Calculated properties

| Compound | Case | Functional | Remark | Transition-state destabilization relative to the clean surface, both energies referenced to the gas (positive = less stable) [eV] |
|---|---|---|---|---|
| reaction AlH3(N(CH3)3)* → AlH2(N(CH3)3)* + H* on Ru(0001) precovered with 2.5 acac per nm² | 1.59 nm² cell, acac: acetylacetonate | RPBE//rev-vdW-DF2 | the clean surface's cell may differ in width; the top lies below the separated reactants or products | 1.11 |
| reaction Rh(EtCp)(cod)* → Rh(cyclo[C(CHCH3)CHCHCHCH])(cod)* + H* on Rh(211) precovered with 7.9 NH per nm² | 1.78 nm² cell, cod: 1,5-cyclooctadiene | optB88-vdW//rev-vdW-DF2 | the same calculation in rev-vdW-DF2 missed its lab check on clean surfaces' barriers; it binds differently on the clean surface | 2.26 |
| reaction (CH3)2NNH2* → N(CH3)2* + NH2* on Mo(110) precovered with 4.5 N(CH3)2 per nm² | slab area 1.12 × 10⁻¹⁴ cm² per cell | RPBE//rev-vdW-DF2 | the layer rearranges into a higher form than its reference, and a lower one may exist; only an estimate, as no saddle converged | 1.83 |
| loss of one H atom from adsorbed HCHO to the Ir(111) surface, leaving HCO* and H*, at a chlorine precoverage of 7.8 atoms per nm² | slab area 1.03 × 10⁻¹⁴ cm² per cell | rev-vdW-DF2 | this method missed its lab check on clean surfaces' barriers; the layer rearranges into a higher form than its reference, and a lower one may exist; the search may have missed a lower arrangement of the layer; the clean surface's value is doubtful | 0.88 |